Calculated properties

At the r²SCAN+rVV10 level, the (100) face of defect chalcopyrite cadmium indium selenide (I-4, #82) shows a surface formation energy of 0.61 J/m².
According to r²SCAN+rVV10, AsHgRb (P63/mmc, #194) has a theoretical bandgap energy of 0.00 eV.